Crystal & Symmetry & Case & Functional & Result \\
\hline
osbornite (titanium nitride) & - & partner: Zn(0001), face: (0 0 1) & r²SCAN+rVV10 & work of adhesion to Zn(0001) by r2SCAN+rVV10 1.09 J/m²; wetting ratio with Zn(0001) by r2SCAN+rVV10 0.92; energy of the interface with Zn(0001) by r2SCAN+rVV10 1.29 J/m² \\
ZrCuSiAs & P4/nmm & partner: Zn(0001), face: (1 1 0) & r²SCAN+rVV10 & work of adhesion to Zn(0001) by r2SCAN+rVV10 1.96 J/m² \\
Ti₃ZnN & Cmcm & - & r²SCAN+rVV10 & work of adhesion to Zn(0001) by r2SCAN+rVV10 2.58 J/m²; wetting ratio with Zn(0001) by r2SCAN+rVV10 2.165 \\
HfTi4N4 & I4/m & - & r²SCAN+rVV10 & work of adhesion to Zn(0001) by r2SCAN+rVV10 1.52 J/m²; energy of the interface with Zn(0001) by r2SCAN+rVV10 0.94 J/m²; wetting ratio with Zn(0001) by r2SCAN+rVV10 1.28 \\